DFT results

- carbon in-diffusion at the Si/Ti-terminated C54-TiSi<sub>2</sub>(131) surface, axes chosen so that a < b < c, 1.4 carbon atoms per square nanometre, from its most stable site on the surface to its most stable site down to 2.15 Å below: rev-vdW-DF2 (remark: not checked against measurements; the highest saddle may be that of a move along the surface; rough, as the saddle is mainly a motion of other atoms; the saddle leads to a state with a displaced host atom) ZPE correction to E<sub>a</sub> -0.02 eV, pre-exponential factor at 300 °C 5.7e+12 s⁻¹